DFT results

Calculations on Ga(NH2)F2 [Amm2] with HSE06+D3 yield a magnetic moment of 0.00 μB per atom.
Calculations on K3CuAg2As2 [C2/m] with r2SCAN meta-GGA yield a magnetic moment of 0.00 μB per atom.
Calculations on Mn2Fe2N [P4/mmm] with DFT (PBE) yield a magnetic moment of 0.76 μB per atom.
Calculations on K3Nb3O6(BO3)2 [P31m] with r2SCAN meta-GGA yield a magnetic moment of 0.00 μB per atom.
Calculations on LiSr2MnH6 [Fm-3m] with r2SCAN+rVV10 yield a magnetic moment of 0.00 μB per atom.
Calculations on LiCrSn2Se6 [P-31m] with r2SCAN+rVV10 yield a magnetic moment of 0.00 μB per atom.
Calculations on ordered SrMg1.5Zn0.5 [P63/mmc] with r2SCAN meta-GGA yield a magnetic moment of 0.00 μB per atom.
With r2SCAN+rVV10, we obtain for Tl2I3Br [Cmcm] a magnetic moment of 0.00 μB per atom.
With r2SCAN+rVV10, we obtain for Ra2P2Se6 [P21/c] a magnetic moment of 0.00 μB per atom.
Calculations on ThCo2B6 [Immm] with r2SCAN meta-GGA yield a magnetic moment of 0.13 μB per atom.
Calculations on Ba2Bi [I4/mmm] with r2SCAN+rVV10 yield a magnetic moment of 0.00 μB per atom.
Calculations on BaTlPbBi [Pmmm] with r2SCAN+rVV10 yield a magnetic moment of 0.00 μB per atom.
Calculations on Ba7TiSn6O21 [R-3] with HSE06 hybrid DFT yield a magnetic moment of 0.00 μB per atom.
Calculations on CsLa(CN2)2 [R-3m] with r2SCAN meta-GGA yield a magnetic moment of 0.00 μB per atom.
With HSE06 hybrid DFT, we obtain for Ca3GeS4 [R3m] a magnetic moment of 0.00 μB per atom.
Calculations on AgHg2SbBr2 [I-42d] with r2SCAN meta-GGA yield a magnetic moment of 0.00 μB per atom.